Calculated properties

formula; case; method; remark; log10 uptake-rate ratio, W(110) over Si3N4, at 250 °C (lower bound); log10 uptake-rate ratio, W(110) over Si3N4, at 400 °C (lower bound); upper limit of log10 of the uptake rate on W(110) over that on Si3N4 at 250 °C; upper limit of log10 of the uptake rate on W(110) over that on Si3N4 at 400 °C
bare W(110) vs. amorphous Si3N4, NH2 and NH densities 4.3 and 4.3 nm⁻²; "initial uptake of MoOF4 after the inhibitor acetic acid (100 Pa; a layer with a one-molecule gap in each cell wherever it stays), precursor pressure at the surface 10 Pa"; transition-state theory on rev-vdW-DF2//r2SCAN+rVV10 (no better than guessing on published processes); "this method missed its lab check on sticking probabilities; first steps on ideal surfaces, not a film's selectivity; one patch of a glass that a learned potential made; the limits are for a further step that takes 1 s or no time; the slab has a lower form; this approach missed its lab check on selectivity; uptake on Si3N4 may be too low; uptake on W(110) is rough"; -0.7; -3.6; 4.9; 4.7